DFT results

Calculations on LaSO (space group Cmce, No. 64) (biaxial ε∥ = -2.25%, (001) plane) with PET-OMAD-S (machine-learned potential) yield a strain energy Es of 7.165 meV atom⁻¹ and a mean in-plane normal stress in the tension-positive convention of -2.362 GPa.
Calculations on HfTa2Nb2C5 (space group Imm2) (+1% biaxial strain in the (001) plane) with PET-OMAD-S (machine-learned potential) yield a strain energy Es of 3.522 meV atom⁻¹ and a mean in-plane normal stress in the tension-positive convention of 4.997 GPa.
With PET-OMat-S (machine-learned potential), we obtain for Li₂MnFeO₄ (space group I4̄m2, No. 119) (uniaxially strained by +2% along [110], zero transverse strain) a strain energy Es of 2.953 meV atom⁻¹ and an axial stress under uniaxial loading (tensile positive) of 4.958 GPa.
Calculations on TiF₂Cl₂ (space group Cmmm, No. 65) (+1% equibiaxial strain in (010), other strain components zero) with rev-vdW-DF2 yield a strain energy Es of 1.697 meV atom⁻¹ and a mean in-plane normal stress in the tension-positive convention of 1.528 GPa.
With PBEsol, we obtain for stishovite (SiO₂) (space group P4₂/mnm, No. 136) (uniaxially strained by +3% along [100], zero transverse strain) a strain energy Es of 8.361 meV atom⁻¹ and an axial stress under uniaxial loading (tensile positive) of 11.69 GPa.
Calculations on In2SeS (space group P-3m1) (-4.5% biaxial strain in the (0001) plane, other dimensions held) with PET-OMAD-S+D3(BJ) (machine-learned potential) yield a strain energy Es of 36.57 meV atom⁻¹ and a mean in-plane normal stress in the tension-positive convention of -5.489 GPa.
With PBE, we obtain for NaLi₂Bi₃S₆ (space group C2/m, No. 12) (biaxial ε∥ = +1.5%, (010) plane) a strain energy Es of 2.481 meV atom⁻¹ and a mean in-plane normal stress in the tension-positive convention of 1.140 GPa.
With rigid-ion Morse (force field), we obtain for Sn₃GeO₈ (space group Pmmm, No. 47) (under +1.5% shear between [001] and [010]) a strain energy Es of 0.553 meV atom⁻¹ and a tangential stress of 1.024 GPa.
With MACE-MPA-0 (machine-learned potential), we obtain for Pb₃Hg₂Te₅ (space group C2/m, No. 12) (biaxial ε∥ = -2.4%, (100) plane) a strain energy Es of 6.884 meV atom⁻¹ and a mean in-plane normal stress in the tension-positive convention of -1.429 GPa.
Calculations on GeSi₄C₅ (space group I4̄m2, No. 119) (uniaxially strained by +2.4% along [110], zero transverse strain) with WC (remark: doubtful: it includes the strain energy of another functional's geometry) yield a strain energy Es of 5.305 meV atom⁻¹.
With optB88-vdW, we obtain for YPtBi (space group F4̄3m, No. 216) (uniaxial strain ε = -1% along [111]) a strain energy Es of 0.778 meV atom⁻¹ and an axial stress under uniaxial loading (tensile positive) of -1.014 GPa.
Calculations on MgHgSe₂ (space group Pm, No. 6) (biaxial ε∥ = +1%, (001) plane) with PET-OMat-S+D3(BJ) (machine-learned potential) yield a strain energy Es of 1.271 meV atom⁻¹ and a mean in-plane normal stress in the tension-positive convention of 0.735 GPa.
Calculations on Hf3Zr2N5 (space group R-3m) (-1.5% biaxial strain in the (0001) plane) with MACE-MPA-0 (machine-learned potential) yield a strain energy Es of 7.186 meV atom⁻¹ and a mean in-plane normal stress in the tension-positive convention of -6.575 GPa.
With r²SCAN, we obtain for Ta₄AlC₃ (space group P6₃/mmc, No. 194) (biaxial ε∥ = +2.4%, (0001) plane) (remark: doubtful) a strain energy Es of 22.64 meV atom⁻¹.
Calculations on NaCl-type AgF (uniaxial strain ε = -1.2% along [001]) with PET-MAD-S 1.6 (machine-learned potential) yield a strain energy Es of 0.177 meV atom⁻¹ and an axial stress under uniaxial loading (tensile positive) of -0.409 GPa.
With revPBE+D3(BJ), we obtain for zinc-blende InAs (space group F-43m) (-1% biaxial strain in the (001) plane) a strain energy Es of 1.206 meV atom⁻¹ and a mean in-plane normal stress in the tension-positive convention of -0.707 GPa.
With SevenNet-l3i5 (machine-learned potential), we obtain for CuZnS₂ (space group P4̄m2, No. 115) (+2% equibiaxial strain in (110), other strain components zero) a strain energy Es of 7.089 meV atom⁻¹ and a mean in-plane normal stress in the tension-positive convention of 2.882 GPa.
Calculations on KNbO3 (space group Amm2) (+2.25% shear strain between [100] and [010]) with MACE-MPA-0 (machine-learned potential) yield a strain energy Es of 1.712 meV atom⁻¹ and a tangential stress of 1.772 GPa.
With PBEsol, we obtain for ScInAl2O6 (space group P-3m1) (+1% uniaxial strain along [11-20]) a strain energy Es of 0.661 meV atom⁻¹ and an axial stress under uniaxial loading (tensile positive) of 2.120 GPa.
Calculations on Ga6PAs2Sb3 (space group Pm) (+1.5% uniaxial strain along [001]) with PBE yield a strain energy Es of 1.500 meV atom⁻¹ and an axial stress under uniaxial loading (tensile positive) of 1.306 GPa.
With LAK, we obtain for HfZrO4 (space group Cmmm) (+2% uniaxial strain along [001]) a strain energy Es of 5.659 meV atom⁻¹ and an axial stress under uniaxial loading (tensile positive) of 7.275 GPa.
With PBE, we obtain for Mg₂PBr (space group R3m, No. 160) (biaxial ε∥ = -2%, (112̄0) plane) a strain energy Es of 2.635 meV atom⁻¹ and a mean in-plane normal stress in the tension-positive convention of -0.744 GPa.
Calculations on rhombohedral double perovskite Ba₂BiSbO₆ (biaxial ε∥ = -1.6%, (101̄0) plane) with PBEsol yield a strain energy Es of 4.025 meV atom⁻¹ and a mean in-plane normal stress in the tension-positive convention of -2.948 GPa.
Calculations on Ge₄STe₃ (space group Pm, No. 6) (uniaxial strain ε = +1% along [001]) with rev-vdW-DF2 yield a strain energy Es of 0.564 meV atom⁻¹ and an axial stress under uniaxial loading (tensile positive) of 0.743 GPa.